Simulation summary

- a shorted capacitor of polar (Pca21) Hf0.5Zr0.5O2 (001) between W(110) electrodes, 8 cation planes thick, ordered alloy, bcc W strained to fit the film, abrupt single-domain model, polarization counted from cubic fluorite, polarized from bottom to top, with one added O atom between cation planes 4 and 5 from the bottom, one per 79 Å², neutral cell: r2SCAN+rVV10 (remark: not checked against measurements) distance from the added O to the nearest Zr (after relaxation) 2.13 Å, distance from the added O to the nearest O (after relaxation) 1.46 Å, distance from the added O to the nearest Hf (after relaxation) 2.09 Å